Crystal, Theory, Result
"Si migration along the Si³⁺–O–Si³⁺ path at the Si(110)/SiO2 interface (model B, across 27, Si–O–Si bond angle 138°)", PET-MAD (a learned potential), energy of formation relative to the atom in the silicon crystal 3.07 eV
"As substituting for Si in plane 5 (site 8, 4 Si neighbors) at the a-Ti0.50Si0.50/Si interface, wide sample 1", DFT (r2SCAN), dopant-induced volume change ΔV -0.310 Å^3; energy remaining after the dopant is removed 0.00042 eV; residual volume change after dopant removal (absolute value) 0.26 Å^3
(10-12) grain boundary in Ru with a vacancy at the tight site, "LDA (CP2K, on a learned potential's structure, mesh ang: 28, transmission mesh ang: 130)", RA product 0.455 fΩ m²
"S hopping along Si⁰-Si¹⁺-O at a Si(111)/SiO2 interface, model C (entry 30: Si-Si 2.53 Å, Si-O-Si 135°)", "HSE06 (VASP, on a learned potential's structure, mesh: 2)", total-energy change for the migration step 4.21 eV
Cl-doped Rh Σ5(210) grain boundary (substitution at the loose site), "r²SCAN (our DFT code, on a learned potential's structure, cutoff ev: 520, lead ang: 28, mesh ang: 32, transmission mesh ang: 130)", RA product 0.672 fΩ m²
a (10-13) grain boundary in Ru with O for its roomy atom, "r²SCAN (CP2K, on a learned potential's structure, mesh ang: 28, transmission mesh ang: 130)", RA product 0.686 fΩ m²
"oxygen on a monolayer of Ru on Pt(111), after 260 L of O2 at 200 K", r²SCAN (VASP), differential adsorption energy of atomic oxygen at the coverage reached -2.17 eV; ⟨E_ads(O)⟩ -2.69 eV
"oxygen on Co(0001), after 300 L of O2 at 200 K", r²SCAN (VASP), differential adsorption energy of atomic oxygen at the coverage reached -1.60 eV; ⟨E_ads(O)⟩ -2.53 eV